First-principles data

Crystal; Space group; Case; Theory; Remark; Isotropic ¹³C hyperfine coupling constant [MHz]; Dipolar part of the ¹³C hyperfine interaction, (A∥ − A_iso)/2 [MHz]
3C-SiC; F4̄3m; Co at the Si position, 3C polytype, charge -1, spin 2, about D2d symmetry, nucleus: C with 4 Si at 1.87 to 1.89 Å, 4.77 Å from the atom with the most spin, mean of 8 alike; r2SCAN on HSE06 geometries; in a test radical the isotropic part was over 25% off the all-electron value; 3.13; 0.57
diamond (C); -; Co substitutional, charge -1, spin 1, about C3v symmetry, nucleus: C with 4 C at 1.52 to 1.56 Å, 2.49 Å from the atom with the most spin, mean of 3 alike; r2SCAN on HSE06 geometries; in a test radical the isotropic part was over 25% off the all-electron value; -5.06; 0.69